Computed values

C₆H₈N₂OS [P2₁/c] by r²SCAN+rVV10 => C 2p orbital occupancy per atom 2.6, C 2p-band center vs. VBM (occupied states) -5.16 eV, H 1s orbital occupancy per atom 0.6, H 1s-band center vs. VBM (occupied states) -5.57 eV, O 2p orbital occupancy per atom 4.6, O 2p-band center vs. VBM (occupied states) -3.48 eV
ErPrCs₂Se₄ [P2/m] by r²SCAN+rVV10 => splitting of the top two valence bands 0.00 eV
Zn₄Ca₃Sr [P4/mmm] by r2SCAN => imaginary dielectric function ε2 (interband only) at 3 eV 5.0, imaginary dielectric function ε2 (interband only) at 5 eV 4.0
Ba3PuNb2O9 [P-3m1] by r²SCAN+U => NN Nb–O separation 1.97 angstrom, NN Pu–O separation 2.29 angstrom, NN Ba–O separation 2.91 angstrom
Rh14IrPt [Amm2] by r2SCAN => first-neighbor distance r(Rh–Rh) 2.67 angstrom, NN Rh–Ir separation 2.69 angstrom, NN Rh–Pt separation 2.69 angstrom
HoLiSe₂ [R-3m] by r2SCAN (remark: 4f levels left out) => first-order pressure coefficient of the electronic gap -91.3 meV/GPa, calculated band gap volume deformation potential 4.04 eV, calculated logarithmic volume derivative of the minimum direct bandgap 2.17 eV, bulk modulus 44.3 GPa
W₂AcKO₈ [C2/m] by r2SCAN => average Bader volume of K 20.1 Å^3, average Bader volume of Ac 21.0 Å^3, average Bader volume of W 9.1 Å^3, average Bader volume of O 15.2 Å^3
Al₃Ga₂Zn₄ [P3m1] by r2SCAN => Fermi-level density of states 0.36 per eV per atom
NiTi₃ [Pm-3n] by r2SCAN => absolute value of the nuclear quadrupole coupling constant of nickel 0.686 MHz, highest ν_NQR(Ni) 0.365 MHz
C₂₀H₁₄MnO₁₀ [P-1] by r²SCAN+rVV10 => first-order pressure coefficient of the electronic gap -54.6 meV/GPa, calculated band gap volume deformation potential 1.00 eV, calculated logarithmic volume derivative of the minimum direct bandgap 1.00 eV, d ln μ/d ln V of the magnetic moment μ -0.01, bulk modulus 18.3 GPa
SrBaOTe [Cmcm] by r²SCAN+rVV10 shifted to the HSE06 gap => refractive index n (λ → ∞) 2.16, high-frequency dielectric constant ε∞ 4.69, index of refraction at 589 nm 2.28, double refraction at long wavelengths 0.039, birefringence (λ = 589 nm) 0.058, Abbe's number 13
Rb2AgRhF6 [Fm-3m] by r2SCAN => E_above_hull 0.0 meV per atom, energy of cohesion 3.77 eV/atom, D_calc 5.04 g/cm^3
CuPbRbCl₆ [C2] by r²SCAN+rVV10 => absolute local spin moment on Pb including SOC 0.17 Bohr magnetons, absolute local spin moment on Cu including SOC 0.57 Bohr magnetons
Sr2CdAs2 [Cmc21] by r²SCAN+rVV10 => C11 103 GPa, C12 30.9 GPa, C13 28.0 GPa, C22 76.8 GPa, C23 31.0 GPa, C33 56.2 GPa
Co₅Mg₂SiB₂ [P4/mbm] by r2SCAN => ρλ along the worst axis 36.1 ×10⁻¹⁶ Ω m²
Sn₂Ga [C2/m] by r2SCAN => Fermi-level density of states 0.49 per eV per atom
Ga₂Si₂O₇ [P2₁/c] by r2SCAN => average partial charge on gallium by Bader partitioning 2.05 e, average partial charge on silicon by Bader partitioning 3.34 e, average partial charge on oxygen by Bader partitioning -1.54 e
RbC₆HO₄Cl₂·2H₂O [P2₁/c] by r²SCAN+rVV10 => calculated smallest valence-to-conduction band separation at the same k-point 1.29 eV
Pt₆IrFe₂ [Fmmm] by r2SCAN => Fe 3d orbital occupancy per atom 6.4, band center ε_3d − EF of occupied Fe states -4.01 eV, Ir 5d orbital occupancy per atom 8.0, band center ε_5d − EF of occupied Ir states -3.33 eV, Pt 5d orbital occupancy per atom 9.0, band center ε_5d − EF of occupied Pt states -3.64 eV
HgAg₂SiTe₂Se₂ [C2] by r²SCAN+rVV10 => average partial charge on silver by Bader partitioning 0.24 e, average partial charge on mercury by Bader partitioning 0.29 e, average partial charge on silicon by Bader partitioning 1.56 e, average partial charge on tellurium by Bader partitioning -0.30 e, average partial charge on selenium by Bader partitioning -0.86 e
Al₂AuPd₄Y [I4/mmm] by r2SCAN => volume 16.1 Å³ per atom
HgSrRb₂Cl₆ [P2₁/c] by r²SCAN+rVV10 => average partial charge on rubidium by Bader partitioning 0.87 e, average partial charge on strontium by Bader partitioning 1.61 e, average partial charge on mercury by Bader partitioning 0.99 e, average partial charge on chlorine by Bader partitioning -0.72 e
C₁₅H₁₅FN₂O₂ [P-1] by r²SCAN+rVV10 => N 2p orbital occupancy per atom 3.8, N 2p-band center vs. VBM (occupied states) -4.91 eV, F 2p orbital occupancy per atom 5.3, F 2p-band center vs. VBM (occupied states) -6.16 eV
hexagonal GdO₃H₃ by r2SCAN => bulk modulus B 79 GPa
Cr₂NiSe₄ [C2/m] by r2SCAN => ratio of bulk modulus to shear modulus 1.61, vl 4.58 km s⁻¹, vt 2.67 km s⁻¹, mean acoustic wave velocity 2.96 km s⁻¹, characteristic Debye temperature Θ 332 K, κ_min 0.78 W m-1 K-1
C₉H₁₃N₃OSSn [P2₁] by r²SCAN+rVV10 => density of states effective mass for electrons 8.7 mₑ, electron effective density of states (Nc) at 300 K 6.4e+20 cm^-3, splitting between the lowest and second-lowest conduction bands 0.00 eV, effective mass of holes 5.7 mₑ, valence-band density-of-states effective mass 7.2 mₑ, VB effective density of states at 300 K 4.9e+20 cm^-3
Rh₃Te₂ [P2₁/m] by HSE06 => calculated Eg^SOC 0.00 eV
Pt4Cu5Ag [Pmmm] by r2SCAN => zz component of the Ag electric-field-gradient tensor in its principal axis system -6.27 ×10²¹ V/m², η of the EFG at Ag 0.28
C₅H₈N₂O₃ [P2₁] by r²SCAN+rVV10 => effective electron mass at 10° to the c direction 3.1 mₑ, electron effective mass along b 3.8 mₑ, CB effective mass me* at 10° from the a* direction 9.4 mₑ
Rh₅TiAs [P4/mmm] by r2SCAN => absolute value of the nuclear quadrupole coupling constant of arsenic 34.8 MHz, highest ν_NQR(As) 17.4 MHz
Ga₉Ni₁₃ [C2/m] by r2SCAN => plasma frequency 3.02 eV, root mean square (RMS) electron velocity on the Fermi surface 2.99 ×10⁵ m/s, ρλ 17.5 ×10⁻¹⁶ Ω m², lowest plasma frequency ωp 2.31 eV, maximum plasma frequency 3.52 eV, product of resistivity and electron mean free path along the most favourable axis 13.2 ×10⁻¹⁶ Ω m²
Zn₁₁NiMg [C2/m] by r2SCAN => reflectance at 450 nm 72 %, reflectance at 550 nm 68 %, reflectance at 633 nm 71 %, reflectance at 650 nm 72 %